According to r2SCAN+rVV10, orthorhombic LaAsTe(001) on top of marcasite-type OsSb2(010) has a W_sep of 0.80 J m-2, a shortest interatomic distance across the interface of 2.85 Å and an interface dipole Δ of -1.05 eV.

According to r2SCAN+rVV10, Al(111)/TaSi2(10−11) has a W_sep of 2.52 J m-2, a work of adhesion W_ad (at most 2γ_metal) of 2.06 J m-2, a Young's contact angle of 0 degrees and a separation between the metal and substrate slabs of 1.73 Å.

According to r2SCAN+rVV10 with HSE06 band edges, zinc-blende ZnTe(100) covered by cubic CdSe(100), coincidence cell 2 has a valence band offset E_v(CdSe) − E_v(ZnTe) of -0.82 eV. As measured, the interface of ZnTe with CdSe (zincblende) has a valence band offset of 0.64 eV (in size, film, type II alignment, x-ray photoelectron spectroscopy).

At the r2SCAN+rVV10 level, SiO2(100) (P41212) on top of cubic NiAl(110) (remark: an idealized interface; this method failed its lab check) shows an ion-clamped inverse interfacial capacitance C_i⁻¹ of -1.0 m²/F and a ΔEOT in the optical (ion-clamped) limit of -0.4 Å.